First-principles data

According to HSE06, In4Al2AsPSb4 (space group C2) has an a-axis length of 6.221 Å, a unit-cell parameter b of 18.70 Å, a unit cell dimension c of 6.221 Å, a mass per unit volume of 5.077 g/cm³, a mean nearest-neighbour distance of 2.639 Å and a conventional-cell β of 90.50 deg.
According to LDA, K2O (space group Pnma) has a hole effective mass (harmonic mean over directions) of 3.064 mₑ.
According to PBEsol, Al6PAs5 (space group P-4m2) has a hole effective mass (harmonic mean over directions) of 0.250 mₑ, a polycrystalline shear modulus in the Voigt-Reuss-Hill approximation of 40.42 GPa, a VRH-averaged elastic modulus E of 102.7 GPa, a second-order elastic constant C11 of 136.7 GPa and a second-order elastic constant C12 of 31.11 GPa.
As measured, TaS2 (P63/mmc) has a = 3.315, c = 12.1 Å (2H(a)) and a density of 6.86 g/cm³ (hexagonal). According to r2SCAN+D3(BJ), 2H-TaS2 has an a-axis length of 3.320 Å, a unit cell dimension c of 12.10 Å, a mass per unit volume of 7.045 g/cm³, a mean nearest-neighbour distance of 2.466 Å, a smallest first-neighbour distance of sulfur of 2.466 Å and a longest center-to-vertex distance in the S coordination polyhedron of 2.466 Å.
According to rev-vdW-DF2, LiTlS (space group P4/nmm) has a lowest optical-branch frequency at the BZ center (negative for an imaginary mode) of 30.52 1/cm, an average lattice thermal conductivity at room temperature of 1.123 W m⁻¹ K⁻¹, a lattice thermal conductivity perpendicular to the c axis at room temperature of 1.496 W m⁻¹ K⁻¹, a κ_L,c(300 K) of 0.377 W m⁻¹ K⁻¹ and a κ_l,avg (300 K, no isotope scattering) of 1.159 W m⁻¹ K⁻¹.
At the PBEsol level, ZrMn2O6 (space group P-31m) (remark: not the ground state) shows an average volume per atom of 10 Å³ per atom.
According to LDA, Ge2SO3 (space group P2_1) has an average volume per atom of 16 Å³ per atom.
At the LDA level, CsKS (space group P4/nmm) shows an average electron effective mass of 0.28 mₑ.